DFT results

* HfTiZn$_{2}$ (space group Fm-3m, No. 225), neutral Hf vacancy defect (Vac$_\text{Hf}$), cell size N$_{atoms}$ = 32: MS-B86bl N(E) within ~0.4 eV of E$_{F}$ 0.750 states/eV per atom
* La$_{2}$Pd$_{4}$ZnAl$_{3}$ (space group C222, No. 21): r²SCAN N(E) within ~0.4 eV of E$_{F}$ 0.637 states/eV per atom